First-principles data

Task: estimate the DFT-r2SCAN result for rhombohedral AlB2N5Sc2 (R3m).
Answer: crystal density 4.148 g/cm³, average nearest-neighbour interatomic distance 1.981 angstrom, lattice parameter a 2.887 angstrom, cell length c 34.70 angstrom and avg. NN distance at the B site (6 neighbors) 1.926 angstrom

Q: What does DFT-r2SCAN give for Sr2CaSbCl3 (P4/mmm)?
A: The crystal density is 3.108 g/cm³, the average nearest-neighbour interatomic distance is 3.032 angstrom, the lattice parameter a is 6.268 angstrom, the cell length c is 6.029 angstrom and the Cl–neighbour distance averaged over the 4 closest atoms is 3.094 angstrom.

Task: estimate the DFT-r2SCAN result for trigonal CTaZr (P3m1).
Answer: crystal density 10.28 g/cm³, average nearest-neighbour interatomic distance 2.232 angstrom, lattice parameter a 3.199 angstrom, cell length c 5.180 angstrom and avg. NN distance at the Ta site (3 neighbors) 2.192 angstrom

Task: estimate the DFT-r2SCAN result for A15 IrTi3 (+2.4% biaxial strain in the (001) plane).
Answer: crystal density 8.872 g/cm³, average nearest-neighbour interatomic distance 2.555 angstrom, shortest Ir nearest-neighbour distance 2.724 angstrom, longest Ir–X distance (X = first-shell neighbor) 2.857 angstrom and lattice strain Δd/d0 of the (001) planes -3.832 %